formula & symmetry & system & functional & remark & result \\
\hline
CuGaSTe & R3m, rhombohedral & neutral Te-on-S antisite defect, supercell size: 28 atoms, reference: pure elements & vdW-DF-cx & doubtful: it includes the strain energy of another functional's geometry & defect formation enthalpy ΔH$_f$ 1.23 eV \\
CuAg3O2 & R-3m & - & MACE-MPA-0 (machine-learned potential) & - & V/N 17.2 Å3/atom \\